First-principles data

PET-MAD-S 1.6 (machine-learned potential) predicts that Co1 Ga5 Y1 (P4/mmm, #123) (external pressure of 3 GPa) has a lowest optical-branch frequency at the BZ center (negative for an imaginary mode) of 86.86 cm^-1.
rev-vdW-DF2 predicts that hafnium(IV) selenide (P63/mmc, #194) (remark: doubtful) has an electronic density of states near the Fermi level (within about 0.2 eV) of 0.142 states/eV per atom.
PET-OMat-S (machine-learned potential) gives L12 MnNi3 (Pm-3m) a ΔH_f of -0.13 eV atom⁻¹.
PBEsol gives alpha-Zr2N2S (biaxially strained by -2.4% in the (11-20) plane) a lowest optical-branch frequency at the BZ center (negative for an imaginary mode) of 165.0 cm^-1.
LDA gives Rh6 Ta1 W1 (P4/mmm, #123) an electronic density of states near the Fermi level (within about 0.2 eV) of 0.604 states/eV per atom.
PBEsol predicts that Co3 Ru1 Si4 (R3, #146) has a cell length a of 6.319 Å, a c-axis length of 7.797 Å, a volumetric mass density of 7.210 g/cc, a mean nearest-neighbour (NN) spacing of 2.307 Å, a minimum first-shell distance around Co of 2.289 Å and a first-shell Co bond distance (max.) of 2.791 Å.
PET-OMat-S (machine-learned potential) predicts that AgCu3Ni2Sn2 (R3m) has a single-crystal elastic constant C44 of 17.38 GPa, a polycrystalline Poisson's ratio ν (Hill average) of 0.427, an isotropic aggregate V_P of 3.952 km s⁻¹, a polycrystalline transverse sound velocity of 1.407 km s⁻¹ and a Debye characteristic temperature from elastic data of 194.4 K.
LDA gives dialuminum tritelluride (Cc, #9) an atomic volume of 30.1 Å3/atom.
PBE gives C1 O8 Ti3 (P3m1, #156) a lowest optical-branch frequency at the BZ center (negative for an imaginary mode) of -159.2 cm^-1, an orientationally averaged electronic relative permittivity ε_r,∞ of 3.339, a n_avg (long-wavelength limit, mean over directions) of 1.827 and a Δn (n_e − n_o) of 0.030.
PET-OMat-S (machine-learned potential) gives BaLaNi2S6 (Fm-3m) an isotropic aggregate V_P of 4.634 km s⁻¹, a polycrystalline transverse sound velocity of 1.904 km s⁻¹ and a Debye characteristic temperature from elastic data of 238.4 K.
rev-vdW-DF2 gives bcc elemental potassium a bulk modulus of 5 GPa. Measurements on K (Im-3m) find a bulk modulus of 3.33 GPa (cubic, 298 K).
PBE gives Si1 Sn1 (C2/c, #15) (remark: without LO-TO splitting) a highest optical phonon frequency at Γ of 457 cm^-1.
PBEsol predicts that Si3 Sn3 V10 (P-62m, #189) has an electronic density of states near the Fermi level (within about 0.4 eV) of 0.850 states/eV per atom.
optB88-vdW predicts that RuIr (P-6m2) (remark: doubtful: it includes the strain energy of another functional's geometry) has an energy relative to the P4/mmm phase of 7.37 meV per atom.
PBEsol predicts that Mg2HfGeO6 (R3) has a calculated E_gap of 4.24 eV.
PBE gives Ag1 La1 O6 V2 (P4/mmm, #123) (external pressure of 8 GPa) an electronic density of states near the Fermi level (within about 0.2 eV) of 0.340 states/eV per atom and a largest local magnetic moment (spin contribution) of 0.617 μ_B.